compound, symmetry, system, theory, average nearest-neighbor distance ⟨dNN⟩ [Å], "⟨dNN⟩ (Pt site, 12-fold coordination) [Å]"
Co3PtCu2, "Amm2, #38", on the lattice of Co3NiCu2, DFT (PBEsol), 2.393, 2.515